tetragonal Ba4Sb2O(001)/cubic Si(100)
functional: r²SCAN+rVV10 with HSE06 band edges
valence band offset (Ba4Sb2O relative to Si): -0.351 eV
conduction band offset (Ba4Sb2O relative to Si): -0.511 eV

tetragonal MgF2(100)/cubic BaSnO3(100)
functional: r²SCAN+rVV10 with HSE06 band edges
valence band offset (MgF2 relative to BaSnO3): -3.26 eV
conduction band offset (MgF2 relative to BaSnO3): 3.79 eV

Cmc21 K2S3(010) on Fm-3m MnSe(100)
functional: r²SCAN+rVV10 with HSE06 band edges
valence band offset (K2S3 relative to MnSe): -1.39 eV
conduction band offset (K2S3 relative to MnSe): -1.22 eV

cubic ZrO2(110)/cubic RbMnF3(110)
functional: r²SCAN+rVV10 with HSE06 band edges
valence band offset (ZrO2 relative to RbMnF3): -0.232 eV
conduction band offset (ZrO2 relative to RbMnF3): -0.723 eV

hexagonal LaSeF(0001)/hexagonal MoS2(0001)
functional: r²SCAN+rVV10 with HSE06 band edges
valence band offset (LaSeF relative to MoS2): 0.976 eV
conduction band offset (LaSeF relative to MoS2): 1.98 eV

orthorhombic CaTiO3(001)/tetragonal CuGaS2(110), fit 2
functional: r²SCAN+rVV10 with HSE06 band edges
valence band offset (CaTiO3 relative to CuGaS2): -2.88 eV
conduction band offset (CaTiO3 relative to CuGaS2): -1.14 eV

cubic Ge(110)/cubic BAs(110), fit 3
functional: r²SCAN+rVV10 with HSE06 band edges
valence band offset (Ge relative to BAs): 0.165 eV
conduction band offset (Ge relative to BAs): -0.919 eV

cubic SiGe(110)/rhombohedral NaInS2(10-14), fit 2
functional: r²SCAN+rVV10 with HSE06 band edges
valence band offset (SiGe relative to NaInS2): 2.54 eV
conduction band offset (SiGe relative to NaInS2): 0.749 eV

orthorhombic Sb2S3(101)/monoclinic Bi2Se3O10(100)
functional: r²SCAN+rVV10 with HSE06 band edges
valence band offset (Sb2S3 relative to Bi2Se3O10): 2.26 eV
conduction band offset (Sb2S3 relative to Bi2Se3O10): -0.651 eV

cubic NaH(100)/cubic SrTiO3(100)
functional: r²SCAN+rVV10 with HSE06 band edges
valence band offset (NaH relative to SrTiO3): 0.0100 eV
conduction band offset (NaH relative to SrTiO3): 1.57 eV

GaSe(0001) (P6_3/mmc)/rhombohedral Ba3W2O9(11-23)
functional: r²SCAN+rVV10 with HSE06 band edges
valence band offset (GaSe relative to Ba3W2O9): 1.96 eV
conduction band offset (GaSe relative to Ba3W2O9): -1.17 eV

P-4m2 CdZnTe2(100) [zincblende (110)] on Pnma Sr2Si(100)
functional: r²SCAN+rVV10 with HSE06 band edges
valence band offset (CdZnTe2 relative to Sr2Si): -0.790 eV
conduction band offset (CdZnTe2 relative to Sr2Si): -0.0532 eV

tetragonal Bi2O2Te(103)/orthorhombic Bi2TeO6(111)
functional: r²SCAN+rVV10 with HSE06 band edges
valence band offset (Bi2O2Te relative to Bi2TeO6): 2.13 eV
conduction band offset (Bi2O2Te relative to Bi2TeO6): -0.639 eV

monoclinic SrNb2O6(011)/cubic CaS(100)
functional: r²SCAN+rVV10 with HSE06 band edges
valence band offset (SrNb2O6 relative to CaS): -1.84 eV
conduction band offset (SrNb2O6 relative to CaS): -0.724 eV

P4/nmm CaHBr(001) on Fd-3m Ge(100), fit 3
functional: r²SCAN+rVV10 with HSE06 band edges
valence band offset (CaHBr relative to Ge): -3.07 eV
conduction band offset (CaHBr relative to Ge): 1.41 eV

tetragonal AlGaAs2(001) [zincblende (100)]/cubic ZnTe(110)
functional: r²SCAN+rVV10 with HSE06 band edges
valence band offset (AlGaAs2 relative to ZnTe): 0.225 eV
conduction band offset (AlGaAs2 relative to ZnTe): -0.0593 eV

cubic ZnS(110)/cubic MgO(100)
functional: r²SCAN+rVV10 with HSE06 band edges
valence band offset (ZnS relative to MgO): -0.255 eV
conduction band offset (ZnS relative to MgO): -3.54 eV

P-3m1 CaMg2As2(10-11) on P63mc BeO(10-10)
functional: r²SCAN+rVV10 with HSE06 band edges
valence band offset (CaMg2As2 relative to BeO): 4.77 eV
conduction band offset (CaMg2As2 relative to BeO): -2.98 eV

cubic KCl(100)/cubic ErNiSb(100)
functional: r²SCAN+rVV10 with HSE06 band edges
remark: 4f levels left out
valence band offset (KCl relative to ErNiSb): -5.78 eV
conduction band offset (KCl relative to ErNiSb): 0.414 eV

cubic SrTiO3(100)/hexagonal MoSe2(0001)
functional: r²SCAN+rVV10 with HSE06 band edges
valence band offset (SrTiO3 relative to MoSe2): -1.41 eV
conduction band offset (SrTiO3 relative to MoSe2): 0.527 eV

orthorhombic Cs2S3(110)/monoclinic ZrMo2O8(20-1)
functional: r²SCAN+rVV10 with HSE06 band edges
valence band offset (Cs2S3 relative to ZrMo2O8): 3.54 eV
conduction band offset (Cs2S3 relative to ZrMo2O8): 1.63 eV

cubic NaBr(100)/orthorhombic PbZrO3(001)
functional: r²SCAN+rVV10 with HSE06 band edges
valence band offset (NaBr relative to PbZrO3): -0.101 eV
conduction band offset (NaBr relative to PbZrO3): 1.70 eV

Fm-3m Na2S(110) on Pn-3m SiC2N4(110), fit 2
functional: r²SCAN+rVV10 with HSE06 band edges
valence band offset (Na2S relative to SiC2N4): 0.660 eV
conduction band offset (Na2S relative to SiC2N4): -1.32 eV

hexagonal ZnS(10-10) [4H polytype]/orthorhombic SrV2O6(100)
functional: r²SCAN+rVV10 with HSE06 band edges
valence band offset (ZnS relative to SrV2O6): 3.06 eV
conduction band offset (ZnS relative to SrV2O6): 2.30 eV

tetragonal CuAlS2(101)/orthorhombic BaTiO3(010)
functional: r²SCAN+rVV10 with HSE06 band edges
valence band offset (CuAlS2 relative to BaTiO3): 2.63 eV
conduction band offset (CuAlS2 relative to BaTiO3): 2.25 eV

cubic Si(110)/tetragonal SnO2(110)
functional: r²SCAN+rVV10 with HSE06 band edges
valence band offset (Si relative to SnO2): 2.80 eV
conduction band offset (Si relative to SnO2): 1.06 eV

P42/mnm GeO2(100) on P42/ncm AuBr(001)
functional: r²SCAN+rVV10 with HSE06 band edges
valence band offset (GeO2 relative to AuBr): -3.16 eV
conduction band offset (GeO2 relative to AuBr): -1.92 eV

trigonal PbSb2O6(11-20)/InSe(0001) (P6_3/mmc)
functional: r²SCAN+rVV10 with HSE06 band edges
valence band offset (PbSb2O6 relative to InSe): -1.51 eV
conduction band offset (PbSb2O6 relative to InSe): 0.584 eV

cubic BN(110)/cubic BP(110)
functional: r²SCAN+rVV10 with HSE06 band edges
valence band offset (BN relative to BP): -2.19 eV
conduction band offset (BN relative to BP): 1.65 eV

hexagonal GdInO3(10-10)/cubic MgSe(100)
functional: r²SCAN+rVV10 with HSE06 band edges
remark: 4f levels left out
valence band offset (GdInO3 relative to MgSe): -2.03 eV
conduction band offset (GdInO3 relative to MgSe): -1.03 eV

R-3m Bi2Te3(0001) on Cmcm BaZnOS(001)
functional: r²SCAN+rVV10 with HSE06 band edges
valence band offset (Bi2Te3 relative to BaZnOS): -0.306 eV
conduction band offset (Bi2Te3 relative to BaZnOS): -3.42 eV

tetragonal BaWO4(001)/cubic BAs(110)
functional: r²SCAN+rVV10 with HSE06 band edges
valence band offset (BaWO4 relative to BAs): -3.67 eV
conduction band offset (BaWO4 relative to BAs): 0.794 eV